Computed values

GaSnBi in I4mm by optB88-vdW => theoretical energy band gap 0.00 eV